Calculated properties

transition-state theory on HSE06-D3(BJ)//r²SCAN+rVV10 run on a-HfO2 (6.7 OH/nm²), reaction O-H* + ZnEt2 → O-ZnEt* + C2H6 (ZnEt2 = diethylzinc) at a full inhibitor layer of aniline (bound by aniline + OH* → C6H6N* + H2O; 4.2 per nm²), less one molecule per cell,, supercell area 1.19 nm², p_gas = 10 Pa (remark: not checked against measurements; one patch of a glass that a learned potential made; with estimated vibrations) finished: log10 of the net rate per site in s⁻¹ at 150 °C, ignoring competing reactions = 1.0, log10 of the net rate per site in s⁻¹ at 250 °C, ignoring competing reactions = 0.6, log10 of the net rate per site in s⁻¹ at 350 °C, ignoring competing reactions = 0.3
transition-state theory on rev-vdW-DF2//r²SCAN+rVV10 run on bare Cu(111), reaction Ru(chd)(CO)3 → Ru(chd)(CO)2* + CO* (Ru(chd)(CO)3 = tricarbonyl(1,3-cyclohexadiene)ruthenium) at a full inhibitor layer of 3-hexyne (bound by hexyne → C6H9* + ½ H2; 2.7 per nm²), less one molecule per cell,, 1.48 nm² cell, gas at 10 Pa (remark: not checked against measurements; the inhibitors move aside, over an unknown barrier; the product can fall back, so it assumes a further step that takes 1 s; with estimated vibrations) finished: log10 of the net rate per site in s⁻¹ at 150 °C, ignoring competing reactions = -5.7, log10 of the net rate per site in s⁻¹ at 250 °C, ignoring competing reactions = -7.4, log10 of the net rate per site in s⁻¹ at 350 °C, ignoring competing reactions = -8.4
transition-state theory on ωB97M-V//r²SCAN+rVV10 run on methylated amorphous SiO2 (a model of SiOCH), with 2.8 Si-CH3 and 1.4 OH per nm², reaction O-H* + Ru(EtCp)(NC4H4) → O-Ru(NC4H4)* + EtCpH (Ru(EtCp)(NC4H4) = (ethylcyclopentadienyl)(pyrrolyl)ruthenium), 1.45 nm² cell, gas at 10 Pa (remark: r2SCAN+rVV10 missed its lab check on sticking probabilities; a lower path may exist; one patch of a glass that a learned potential made; the product can fall back, so it assumes a further step that takes 1 s; the slab may have a lower form) finished: log10 of the net rate per site in s⁻¹ at 150 °C, ignoring competing reactions = -23.0, log10 of the net rate per site in s⁻¹ at 250 °C, ignoring competing reactions = -17.9, log10 of the net rate per site in s⁻¹ at 350 °C, ignoring competing reactions = -14.6, log10 of the net rate per site in s⁻¹ at 450 °C, ignoring competing reactions = -12.6